Computed values

1. hexagonal MgCuSb in P6_3/mmc, No. 194: vdW-DF-cx (remark: without LO-TO splitting) ω_max(Γ) 255 cm^-1
2. rhombohedral Hg3Zn2Se5 in R3m, No. 160: DFT-HSE06 calculated direct gap E_g,dir 0.372 eV